Simulation summary

According to DFT-r2SCAN, monoclinic Rb₂KInI₄ (space group P2/m, No. 10) has an average distance from the K site to its 6 nearest neighbors of 3.556 Å.